transition-state theory on rev-vdW-DF2//r2SCAN+rVV10 (no better than guessing on published processes) predicts that the initial uptake of (cyclopentadienyl)tris(dimethylamido)hafnium with no inhibitor on bare Cu(111) versus β-Si3N4(0001) with 6.0 Si-H and 6.0 NH per nm² (precursor at 10 Pa) (remark: this method missed its lab check on sticking probabilities; first steps on ideal surfaces, not a film's selectivity; this approach missed its lab check on selectivity; uptake on Cu(111) may be too high) has a log10 of the uptake rate on Cu(111) over that on H-terminated Si3N4 (150 °C) of 21.2, a log10 of the uptake rate on Cu(111) over that on H-terminated Si3N4 (250 °C) of 17.7 and a log10 of the uptake rate on Cu(111) over that on H-terminated Si3N4 (350 °C) of 15.3.